3C-SiC, complex formed by a H interstitial defect and Si-site Al, 3C structure, net charge 0, Cs-symmetric geometry by r2SCAN → bond length H-C (at the defect) 1.105 Å, bond length Al-H (at the defect) 1.685 Å, net spin moment 0 μB